HSE gives CsTlSe in F-43m a calculated band gap E_g of 1.9 eV.
HSE gives orthorhombic GeHCl₃ in Pnma a calculated band gap E_g of 6.3 eV.
HSE gives orthorhombic Cu₃NbS₄ in I222 a calculated band gap E_g of 2.2 eV.
r2SCAN0 predicts that RbClO3 in R3m has a calculated band gap E_g of 8.2 eV.